Calculated properties

Ni3Sn4 [P-1]; MS-PBEl; mean density of states in a window of roughly ±0.4 eV centred on EF 0.428 states/eV per atom